Calculated properties

F⁻-induced Si–O bond scission in the SiO2 model cluster SiF3-OSi(OSiH3)3 in water, 3 additional explicit water molecules, 1 M etchant, associative mechanism by PBE0-D3(BJ)/SMD//B3LYP-D4 (remark: this method missed its lab check) -> ΔG(separated reactants → reactant complex) at 25 °C 39.5 kJ mol⁻¹, relative Gibbs energy of intermediate 1 (adduct, 25 °C, separated reactants = 0) -29.8 kJ mol⁻¹, G(TS2) − ΣG(isolated reactants) for the Si–O bond-forming step at 25 °C -10.7 kJ mol⁻¹, relative free energy at 25 °C of the adduct formed as the second intermediate, with the sum of the isolated reactants set to zero -27.0 kJ mol⁻¹, Gibbs free energy of TS3 (3 H transfers) relative to the separated reactants at 25 °C 5.2 kJ mol⁻¹, Gibbs energy of the third reaction intermediate (adduct) minus the summed Gibbs energies of the individual reactants at 25 °C 0.0 kJ mol⁻¹
attack by the O atom of aqueous NH2OH on SiO2 (modeled by the Si(OH)2F-OSiH3 cluster) with rupture of the Si–O bond, 3 additional explicit water molecules, 1 M etchant, associative mechanism by r2SCAN-D4/SMD//B3LYP-D4 (remark: this method missed its lab check) -> ΔG(separated reactants → reactant complex) at 25 °C 4.8 kJ mol⁻¹, relative Gibbs energy of TS1 (Si-O formation, 25 °C, separated reactants taken as zero) 31.0 kJ mol⁻¹, relative Gibbs energy of intermediate 1 (adduct, 25 °C, separated reactants = 0) 9.3 kJ mol⁻¹, Gibbs free energy of the second transition state (H transfer) relative to the separated reactants at 25 °C 56.8 kJ mol⁻¹, relative free energy at 25 °C of the adduct formed as the second intermediate, with the sum of the isolated reactants set to zero 60.5 kJ mol⁻¹, G(TS3, Si-O breaking) − ΣG(isolated reactants) at 25 °C 70.3 kJ mol⁻¹
the aqueous cleavage of the Si-N bond of SiF3-N(SiH3)2 (a cluster model of silicon nitride) by H3PO4 with H3O⁺, 3 further explicit waters, etchant at 1 mol/L, its parts already together, associative path by ωB97M-V/C-PCM//B3LYP-D4 (remark: this method missed its lab check) -> ΔG(separated reactants → reactant complex) at 25 °C 32.7 kJ mol⁻¹, relative Gibbs energy of TS1 (Si-O formation, 25 °C, separated reactants taken as zero) 41.7 kJ mol⁻¹, relative Gibbs energy of intermediate 1 (adduct, 25 °C, separated reactants = 0) 39.6 kJ mol⁻¹, Gibbs free energy of the second transition state (H transfer) relative to the separated reactants at 25 °C 40.9 kJ mol⁻¹, relative free energy at 25 °C of the adduct formed as the second intermediate, with the sum of the isolated reactants set to zero 24.3 kJ mol⁻¹, G(TS3, Si-N breaking) − ΣG(isolated reactants) at 25 °C 38.5 kJ mol⁻¹
Al–O bond scission in AlF2(H2O)-OAl(OH)2(H2O), a molecular model of Al2O3, via acidic hydrolysis with H3O⁺ in water, hydrolysis reaction, 3 additional explicit waters, etchant concentration 1 mol/L by ωB97M-V/SMD//B3LYP-D4 (remark: this method missed its lab check; includes the metal's uptake of water; the metal may hold too few waters; forms with a further bridge, which can be much lower, were left out) -> ΔG(separated reactants → reactant complex) at 25 °C -39.6 kJ mol⁻¹, ΔGTS relative to the free reactants for Al–O bond scission at 25 °C 13.4 kJ mol⁻¹, G(product complex) − G(separated reactants) at 25 °C -12.1 kJ mol⁻¹
the aqueous cleavage of the Si-N bond of Si(NH2)3-NH2 (a cluster model of silicon nitride) by H3PO4 with H3O⁺, 3 further explicit waters, etchant at 1 mol/L, its parts already together, associative path by PBE0-D3(BJ)/SMD//B3LYP-D4 (remark: this method missed its lab check) -> ΔG(separated reactants → reactant complex) at 25 °C -63.2 kJ mol⁻¹, relative Gibbs energy of TS1 (Si-O formation, 25 °C, separated reactants taken as zero) -41.7 kJ mol⁻¹, relative Gibbs energy of intermediate 1 (adduct, 25 °C, separated reactants = 0) -77.9 kJ mol⁻¹, relative free energy at 25 °C of the adduct formed as the second intermediate, with the sum of the isolated reactants set to zero -64.7 kJ mol⁻¹, relative Gibbs energy of TS2 (4 H transfers, 25 °C, separated reactants = 0) -67.1 kJ mol⁻¹, Gibbs energy of the third reaction intermediate (adduct) minus the summed Gibbs energies of the individual reactants at 25 °C -139.0 kJ mol⁻¹
the aqueous cleavage of the Ge-H bond of Ge(GeH3)(OH)2-H (a cluster model of germanium) by water, 3 further explicit waters, in pure water, associative path by PBE0-D3(BJ)/SMD//B3LYP-D4 (remark: this method missed its lab check) -> ΔG(separated reactants → reactant complex) at 25 °C 8.2 kJ mol⁻¹, ΔG(INT) vs. separated reactants (adduct, 25 °C) 96.2 kJ mol⁻¹, Gibbs free energy of TS2 (Ge–H bond cleavage with H transfer) relative to the separated reactants at 25 °C 134.3 kJ mol⁻¹, G(product complex) − G(separated reactants) at 25 °C -0.4 kJ mol⁻¹
hydrolytic cleavage of the silicon–carbon bond in Si(OH)3-CH(SiH3)2 (a molecular model for SiC or SiCO) by H3O⁺ in aqueous acid, extra explicit H2O: 3, etchant: 1 mol/L, mechanism: dissociative by ωB97M-V/C-PCM//B3LYP-D4 (remark: this method missed its lab check; probably too high, as the hydronium must stay beside the bond) -> ΔG(separated reactants → reactant complex) at 25 °C 27.6 kJ mol⁻¹, Gibbs free energy change from the isolated reactants to the first transition state, which involves hydrogen transfer, at 25 °C 173.9 kJ mol⁻¹, ΔG for forming the first intermediate from the separated reactants at 25 °C, prior to bond cleavage 155.9 kJ mol⁻¹, Gibbs energy of the second transition state relative to the separated reactants (Si-C breaks, 25 °C) 159.0 kJ/mol, free-energy change at 25 °C from the separated reactants to the second intermediate (in which the bond is broken and the site left vacant) 124.1 kJ mol⁻¹, G(product complex) − G(separated reactants) at 25 °C -33.9 kJ mol⁻¹
Si-H cleavage reaction between the OH⁻ anion and SiGe in aqueous media (cluster model: Si(GeH3)(SiH3)(OH)-H), 3 additional explicit water molecules, 1 M etchant, associative mechanism by r2SCAN-D4/SMD//B3LYP-D4 (remark: this method missed its lab check) -> ΔG(separated reactants → reactant complex) at 25 °C -18.5 kJ mol⁻¹, ΔG at 25 °C from the separated reactants to the first transition state (Si–O bond formation with hydrogen transfer) 31.8 kJ mol⁻¹, ΔG(INT) vs. separated reactants (adduct, 25 °C) 1.2 kJ mol⁻¹, ΔG(separated reactants → TS2) at 25 °C (2 H transfers with Si–H bond breaking) 27.4 kJ mol⁻¹, G(product complex) − G(separated reactants) at 25 °C -91.8 kJ mol⁻¹
Si-C bond breaking by F⁻ in the water-solvated Si(OH)F2-CH3 cluster model of a low-dielectric-constant organosilicate, 3 additional explicit water molecules, 1 M etchant, associative mechanism by r2SCAN-D4/SMD//B3LYP-D4 (remark: this method missed its lab check) -> ΔG(separated reactants → reactant complex) at 25 °C 13.4 kJ mol⁻¹, relative Gibbs energy of TS1 (Si-F formation, 25 °C, separated reactants taken as zero) 21.6 kJ mol⁻¹, ΔG(INT) vs. separated reactants (adduct, 25 °C) 12.0 kJ mol⁻¹, Gibbs energy of the second transition state relative to the separated reactants (Si-O forms, Si-C breaks and H transfer, 25 °C) 135.7 kJ/mol, G(product complex) − G(separated reactants) at 25 °C -93.3 kJ mol⁻¹
cleavage of the Ga–N bond by HF in water for the Ga(OH)2(H2O)-NHGa(OH)2(H2O) cluster model of GaN, 3 added explicit waters, c(etchant) = 1 mol/L, via initial addition of the new group to the metal by ωB97M-V/SMD//B3LYP-D4 (remark: this method missed its lab check; includes the metal's uptake of water; the metal may hold too few waters; forms with a further bridge, which can be much lower, were left out) -> ΔG(separated reactants → reactant complex) at 25 °C -10.6 kJ mol⁻¹, ΔG at 25 °C from the separated reactants to the first transition state (Ga–F bond formation with hydrogen transfer) 13.8 kJ mol⁻¹, G(intermediate) − G(separated reactants) at 25 °C (bond intact, new non-aqua ligand on the metal) -29.1 kJ mol⁻¹, Gibbs free energy of TS2 (Ga–N bond cleavage) relative to the separated reactants at 25 °C 24.0 kJ mol⁻¹, G(product complex) − G(separated reactants) at 25 °C -39.5 kJ mol⁻¹
aqueous-phase reaction of OH⁻ with the hydrogen-terminated Si10 cage that cleaves the SiF-Si bond at a corner representing the (111) surface, 3 additional explicit water molecules, 1 M etchant, associative mechanism by ωB97M-V/C-PCM//B3LYP-D4 (remark: this method missed its lab check) -> ΔG(separated reactants → reactant complex) at 25 °C 41.1 kJ mol⁻¹, relative Gibbs energy of TS1 (Si-O formation, 25 °C, separated reactants taken as zero) 50.6 kJ mol⁻¹, relative Gibbs energy of intermediate 1 (adduct, 25 °C, separated reactants = 0) -24.3 kJ mol⁻¹, G_rel of intermediate 2 after bond scission and attachment of a new group to the center (25 °C, reference: separated reactants) -10.5 kJ mol⁻¹, Gibbs free energy of TS3 (H transfer) relative to the separated reactants at 25 °C 4.3 kJ mol⁻¹, G(product complex) − G(separated reactants) at 25 °C -91.9 kJ mol⁻¹
aqueous hydrolysis of the Si-N bond of SiF3-NHSiH3 (Si3N4 cluster model) assisted by ethylenediamine (EDA), 3 additional explicit water molecules, 1 M etchant, associative mechanism by r2SCAN-D4/SMD//B3LYP-D4 (remark: this method missed its lab check) -> ΔG(separated reactants → reactant complex) at 25 °C 19.7 kJ mol⁻¹, relative Gibbs energy of intermediate 1 (adduct, 25 °C, separated reactants = 0) -12.7 kJ mol⁻¹, relative Gibbs energy of TS2 (2 H transfers, 25 °C, separated reactants = 0) -17.6 kJ mol⁻¹, relative free energy at 25 °C of the adduct formed as the second intermediate, with the sum of the isolated reactants set to zero -58.3 kJ mol⁻¹, Gibbs free energy of TS3 (H transfer) relative to the separated reactants at 25 °C -17.0 kJ mol⁻¹, Gibbs energy of the third reaction intermediate (adduct) minus the summed Gibbs energies of the individual reactants at 25 °C -27.4 kJ mol⁻¹
reaction SiH(SiH3)(OH)-SiH3 + F⁻ (Si-Si cleavage, aqueous, Si cluster model), 3 additional explicit water molecules, 1 M etchant, associative mechanism by PBE0-D3(BJ)/SMD//B3LYP-D4 (remark: this method missed its lab check) -> ΔG(separated reactants → reactant complex) at 25 °C 18.5 kJ mol⁻¹, relative Gibbs energy of TS1 (Si-F formation, 25 °C, separated reactants taken as zero) 48.5 kJ mol⁻¹, relative Gibbs energy of intermediate 1 (adduct, 25 °C, separated reactants = 0) 40.5 kJ mol⁻¹, G_rel of intermediate 2 after bond scission and attachment of a new group to the center (25 °C, reference: separated reactants) 53.3 kJ mol⁻¹, G(product complex) − G(separated reactants) at 25 °C -43.0 kJ mol⁻¹
aqueous cleavage of the Si-Ge bond of Si(OSiH3)(GeH3)2-GeH3 (a cluster model of SiGe under its native oxide) by water, in neat water with 3 additional explicit waters, direct route without adduct formation by LC-ωPBE-D3(BJ)/SMD//B3LYP-D4 (remark: this method missed its lab check) -> ΔG(separated reactants → reactant complex) at 25 °C 24.5 kJ mol⁻¹, free energy of TS1 with respect to the isolated reactants at 25 °C (Si–O bond forming, Si–Ge bond breaking, hydrogen transfer) 94.0 kJ mol⁻¹, ΔG of the intermediate vs. separated reactants (bond broken, new group bound to the center, 25 °C) 82.9 kJ mol⁻¹, relative Gibbs energy of TS2 (2 H transfers, 25 °C, separated reactants = 0) 83.5 kJ mol⁻¹, G(product complex) − G(separated reactants) at 25 °C -56.0 kJ mol⁻¹
the aqueous cleavage of the Si-Si bond of SiH(OSiH3)2-SiH3 (a cluster model of silicon's native oxide) by HF2⁻, 3 further explicit waters, etchant at 1 mol/L, associative path by ωB97M-V/C-PCM//B3LYP-D4 (remark: this method missed its lab check) -> ΔG(separated reactants → reactant complex) at 25 °C 40.8 kJ mol⁻¹, relative Gibbs energy of intermediate 1 (adduct, 25 °C, separated reactants = 0) 28.5 kJ mol⁻¹, G_rel of intermediate 2 after bond scission and attachment of a new group to the center (25 °C, reference: separated reactants) 40.7 kJ mol⁻¹, Gibbs free energy of TS3 (2 H transfers) relative to the separated reactants at 25 °C 51.1 kJ mol⁻¹, G(product complex) − G(separated reactants) at 25 °C -119.8 kJ mol⁻¹
the aqueous cleavage of the Si-F bond of Si(OH)2F-F by water, 3 further explicit waters, in pure water, associative path by DLPNO-CCSD(T)/CBS//B3LYP-D4 plus ωB97M-V/SMD solvation (remark: this method missed its lab check) -> ΔG(separated reactants → reactant complex) at 25 °C 8.6 kJ mol⁻¹, relative Gibbs energy of TS1 (Si-O formation, 25 °C, separated reactants taken as zero) 27.6 kJ mol⁻¹, relative Gibbs energy of intermediate 1 (adduct, 25 °C, separated reactants = 0) 20.3 kJ mol⁻¹, Gibbs free energy of the second transition state (H transfer) relative to the separated reactants at 25 °C 37.1 kJ mol⁻¹, relative free energy at 25 °C of the adduct formed as the second intermediate, with the sum of the isolated reactants set to zero 36.5 kJ mol⁻¹, Gibbs energy ΔG at 25 °C of the third TS referenced to the separated reactants (Si–F bond rupture accompanied by 2 hydrogen transfers) 59.9 kJ mol⁻¹